Calculated properties

Calculations on TiS2I2 (C2/m) with HSE06+D3 yield a theoretical band gap of 1.68 eV.
Calculations on the (110) surface of Pb2HgF6 (Immm) (10.0 Å film) with GGA-PBEsol yield an electron affinity of 4.02 eV.
With BLYP, we obtain for orthorhombic Ba₅SrTa₂N₆ (Amm2) (remark: doubtful: it includes the strain energy of another functional's geometry) an energy of mixing from Sr3TaN3 and Ba3TaN3 in the Cmcm structure of 14.19 meV/atom.
With DFT-LDA, we obtain for the orthorhombic HgZnS₂(010) surface (Pna2₁) (thickness t = 15.9 Å) (remark: doubtful: it includes the strain energy of another functional's geometry) a surface energy of 0.50 J/m2.
With GGA-PBEsol, we obtain for Sb at the Pt position (Sb_Pt) in a sheet of MnPt₃O₈ (sublattice concentration 1/9) a net spin moment of the cell of 8 μB and a largest spin moment on one atom of 2.485 μB.
Calculations on the (11-20) surface of InBiTe2 (R3m) (6.6 Å film) with HISS yield a theoretical smallest direct gap of 0.849 eV.
With DFT-LDA, we obtain for a 2D form of SnS₂ an electron affinity of 5.41 eV.
Calculations on H substituting for O in Ca4AsBiO (I4mm) (1 in 5) with r2SCAN+D3(BJ) yield a substitution energy of 6.03 eV.
Calculations on cubic BaPdGe (P2₁3) with HSE (remark: doubtful: it includes the strain energy of another functional's geometry) yield an energy of formation of -0.85 eV/atom.
Calculations on monoclinic Sr₇In₃O₂ (P2/m) with r²SCAN yield a lattice constant a of 5.116 Å, a lattice constant b of 5.268 Å and a lattice constant c of 12.98 Å.
With HSE12s, we obtain for a 2D form of monoclinic CdGeBr₄ (C2/m) (layer count 2) a theoretical smallest direct gap of 3.758 eV.
Calculations on hexagonal VFeSb (P6₃/mmc) with MACE-MPA-0 (machine-learned potential) yield a volume of 14.7 Å³/atom.
Calculations on neutral antisite vanadium on the Ru sublattice in tetragonal VRuCoGa (P4mm) (simulation box of 32 atoms) with r²SCAN (remark: doubtful) yield a largest shift of a host atom of 0.053 Å.
Calculations on trigonal Mg₃Y₃PtCuAl (P3) with r2SCAN+rVV10 yield a density of states within about 0.4 eV of the Fermi level of 0.658 states/eV per atom.
With HSE, we obtain for Ag at the Au position (Ag_Au) in hexagonal Ti₄AuC₂As (P6̄m2) (sublattice concentration 1/4) a density of states within about 0.4 eV of the Fermi level of 0.484 states/eV per atom.
Calculations on the trigonal Mg₂PbS₃(112̄0) surface (P3̄m1) (thickness t = 9.5 Å) with r²SCAN yield an electron affinity of 3.45 eV.
Calculations on a neutral Tl-on-Ag antisite in PdAgTl2Cl6 (Fm-3m) (40-atom cell) with r²SCAN yield a mean outward shift of the defect site's first shell of neighbours of 0.042 Å and a largest shift of a host atom of 0.104 Å.
Calculations on the (110) surface of HfTiCu (P4/nmm) (4.3 Å film) with r²SCAN yield a density of states within about 0.2 eV of the Fermi level of 1.529 states/eV per atom.
Calculations on tetragonal Ba₂LaRuS₅O (I4mm) with r²SCAN (remark: not the ground state) yield a density of 4.685 g/cm³, a mean distance to the nearest neighbour of 2.460 Å, a lattice constant a of 7.280 Å, a lattice constant c of 9.240 Å, a mean distance from O to its nearest neighbour of 1.986 Å and a mean distance from S to its nearest neighbour of 2.362 Å.
With r²SCAN, we obtain for the orthorhombic Au₅Cu(010) surface (Cmmm) (thickness t = 12.2 Å) a surface energy of 0.96 J/m2.
Calculations on the triclinic Cu₃Nb₂O₈(001) surface (P1̄) (thickness t = 11.5 Å) with r2SCAN+D3(BJ) (remark: not the ground state) yield a net moment of 0.23 μB/atom.
With r²SCAN, we obtain for Pt at the vanadium position (Pt_V) in high-pressure δ-V₂O₅ (8.33% Pt doping) a lattice constant a of 11.96 Å, a lattice constant b of 4.649 Å, a lattice constant c of 5.309 Å, a mean distance from the doped site to its 3 nearest neighbours of 1.938 Å and a change in volume per atom of 0.657 %.
With MACE-MPA-0 (machine-learned potential), we obtain for Sr3BiS4 (I4/mmm) a shear modulus (Hill average) of 24.36 GPa, a Young's modulus (Hill average) of 62.87 GPa, an elastic constant C11 of 104.7 GPa, an elastic constant C12 of 23.96 GPa, an elastic constant C13 of 21.73 GPa and an elastic constant C33 of 105.8 GPa.
Calculations on the (110) surface of wolframite-type ScTaO4 (P2/c) (11.0 Å film) with HSE03 (remark: doubtful: it includes the strain energy of another functional's geometry) yield a surface energy of 1.52 J/m2.